WVO5 [P4/n] / HSE06+D3(BJ) / bulk elastic modulus: 30 GPa